Computed values

According to r²SCAN, AlB4N5 in I-4m2 (remark: without LO-TO splitting) has an ω_max(Γ) of 1213 cm^-1.

At the MACE-MPA-0 (machine-learned potential) level, ε-Cu3Sn in Pmmn (+4.5% shear strain between [010] and [100]) shows an E_strained − E_unstrained of 3.662 meV/atom and a τ_shear of 1.786 GPa.

At the PBEsol level, SrPdRhGe2 in I-4m2 shows a V/N of 19 Å^3/atom.

At the r2SCAN+D3(BJ) level, SbAsSSe2 in C2/m shows an average distance d_avg from Sb to the 6 nearest atoms of 2.789 Å and an average distance d_avg from As to the 6 nearest atoms of 2.719 Å.